Simulation summary

ωB97M-V/SMD//B3LYP-D4 with 12 explicit outer waters gives the displacement of H$_2$O from [Ir(NH$_3$)$_3$(H$_2$O)$_3$]³⁺ by NH$_3$ to form [Ir(NH$_3$)$_4$(H$_2$O)$_2$]³⁺ in aqueous solution (remark: this method missed its lab check; the method's mean absolute error on like measurements is 1.8 log units) a log K for binding at 25 °C of 8.5 and a ΔG° of reaction at 25 °C of -48.3 kJ/mol. ωB97M-V/C-PCM//B3LYP-D4 with no outer waters gives the displacement of H$_2$O from [Ga(NH$_3$)$_5$(H$_2$O)]³⁺ by NH$_3$ to form [Ga(NH$_3$)$_6$]³⁺ in aqueous solution (remark: the same calculation in ωB97M-V/SMD missed its lab check) a log K for binding at 25 °C of 4.3. r2SCAN-D4/SMD//B3LYP-D4 with 12 explicit outer waters predicts that [Co(H$_2$O)$_6$]²⁺ + C$_5$H$_7$O$_2$⁻ = [Co(C$_5$H$_7$O$_2$)(H$_2$O)$_4$]⁺ + 2 H$_2$O (aqueous) (ligand, in any protonation state: acetylacetonate) (remark: the same calculation in ωB97M-V/SMD missed its lab check; the method's mean absolute error on like measurements is 1.9 log units) has a log K for binding at 25 °C of 9.4. ωB97M-V/C-PCM//B3LYP-D4 with no outer waters predicts that the reaction [In(H$_2$O)$_6$]³⁺ + C$_7$H$_3$NO$_4$²⁻ ⇌ [In(C$_7$H$_3$NO$_4$)(H$_2$O)$_4$]⁺ + 2 H$_2$O in aqueous solution (ligand, in any protonation state: dipicolinate) (remark: the same calculation in ωB97M-V/SMD missed its lab check) has a log K for binding at 25 °C of 44.0.